First-principles data

Calculations on a neutral Pd monovacancy (4-fold site) in tetragonal La2Pd3AgP4 in P-4m2 (40-site supercell) with HSE03 yield a density of states within about 0.4 eV of the Fermi energy of 0.269 states/eV per atom.
Calculations on a neutral Cu monovacancy (next to 8 Al and 3 Cu) in trigonal Ni2Cu4Al9 in P-3m1 (45 atoms per supercell, pure elements as reference) with MACE-MPA-0 (machine-learned potential) yield a formation energy of 0.74 eV.
Calculations on hexagonal Ti4SiC2Sb in P-6m2 with optPBE-vdW (remark: doubtful: it includes the strain energy of another functional's geometry) yield a ΔEf of -0.75 eV per atom.
Calculations on trigonal SrZn2Sb2O8 in P-3 with r2SCAN meta-GGA yield a mean atomic volume of 17.2 A^3/atom.
With HSE06 hybrid DFT, we obtain for the (001) surface of monoclinic MnCO3 in P2/c (11.6 Å thick film) (remark: not the ground state) a magnetic moment of 1.00 μB/atom.
Calculations on tetragonal Fe3Al4 in I4/mmm with GGA-PBEsol yield a magnetic moment of 0.45 μB/atom.
Calculations on a 2D sheet of monoclinic GeAsSe in C2/m (5L) with HSE06+D3 yield a cleavage energy Ecl of 0.27 J m⁻².
Calculations on Te-site Se (site 5 of 5) in monoclinic La2Te5 in P21/m (1 out of 20) with r2SCAN+D4 yield a density of states within about 0.4 eV of the Fermi energy of 0.226 states/eV per atom.
With PET-OMat-S (machine-learned potential), we obtain for FeCoHfSi2 in I-4m2 a mean atomic volume of 13.5 A^3/atom.
Calculations on Ir-site Sb in post-perovskite CaIrO3 (1 out of 6) with optB88-vdW yield a density of states within about 0.4 eV of the Fermi energy of 0.436 states/eV per atom.
With CHGNet 0.3.0 (machine-learned potential), we obtain for triclinic CuCo2As2O8 in P-1 a lowest optical phonon frequency at Γ (imaginary shown as negative) of 79.79 cm-1.
Calculations on the (10-10) surface of hexagonal Y3IrAu2In3 in P-62m (6.6 Å thick film) with r2SCAN meta-GGA yield a γ_surf of 1.33 J m⁻².
Calculations on the (110) surface of tetragonal HfZrGa2 in I41md (4.1 Å thick film) with r2SCAN meta-GGA (remark: doubtful) yield an E_vac − E_CBM of 4.49 eV.
Calculations on tetragonal Hf2Sn in I4/mcm with GGA-PBEsol yield a density of states within about 0.4 eV of the Fermi energy of 0.455 states/eV per atom.
With r2SCAN meta-GGA, we obtain for the (110) surface of B2 TiRu in Pm-3m (6.5 Å thick film) an E_vac − EF of 4.63 eV.
With r2SCAN meta-GGA, we obtain for Ge5SSe3Te in R3m a ΔEf of -0.13 eV per atom.
Calculations on a neutral C-on-S antisite (next to 3 Sc and 3 Y) in YSc3C2S2 in P3m1 (32-atom cell) with optB86b-vdW yield a theoretical highest occupied to lowest unoccupied eigenvalue gap of 0.000 eV.
With HSE06 hybrid DFT, we obtain for a neutral Ti monovacancy (site 2 of 2) in rhombohedral Zr2Ti3C5 in R-3m (40 atoms per supercell, pure elements as reference) (remark: doubtful: it includes the strain energy of another functional's geometry) a formation energy of 10.63 eV.
With HSE06 hybrid DFT, we obtain for Mo substituting for V in Ag3VSe4 in Pmn21 (1 in 4) a theoretical highest occupied to lowest unoccupied eigenvalue gap of 0.499 eV, a total magnetization of the cell of 1 Bohr magnetons and a maximum local spin moment of 0.730 Bohr magnetons.
With HSEsol+SOC, we obtain for the (101) surface of tetragonal LaZnPO in P4/nmm (3.6 Å thick film) an E_vac − E_CBM of 1.77 eV.
With r2SCAN meta-GGA, we obtain for a (110)-oriented film of LuCd (ca. 13 Å thick) an E_vac − EF of 3.91 eV.
Calculations on the (110) surface of cubic Cs2TlMnCl6 in Fm-3m (7.5 Å thick film) with r2SCAN meta-GGA yield a maximum local spin moment of 3.743 Bohr magnetons.
With GGA-PBEsol, we obtain for the (100) surface of triclinic BaI4 in P-1 (17.2 Å thick film) a γ_surf of 0.15 J m⁻².
With PBEsol0, we obtain for Ca2Ag3AuGe2S4Se4 in P2 a theoretical VBM–CBM gap of 2.17 eV.